First-principles data

baddeleyite-type HfO2, Ti_Hf, on 1 of 8 sublattice sites by DFT (PBEsol) → lattice parameter a 5.065 Å, b-axis lattice constant 5.139 Å, c-axis lattice parameter 5.245 Å, average of the 7 shortest interatomic distances from the doping site 2.083 Å, relative variation of the volume per atom -1.735 %